Simulation summary

Q: What does r2SCAN with HSE06 band edges give for a C substitutional on P in AsGePZn (space group No. 9)?
A: The (0/-1) charge transition level above the VBM is 0.03 eV and the (0/-1) charge transition level below the CBM is 1.58 eV.

Q: What does HSE06 hybrid DFT give for the Sr-Zr pair (Sr(La)–Zr(La)) in hexagonal La₂O₃ (remark: the host may rearrange around Sr_La–Zr_La(+1))?
A: The pair binding energy (positive means attraction) for Sr(La)⁰ + Zr(La)⁺¹ → (Sr(La)-Zr(La))⁺¹ is 0.49 eV.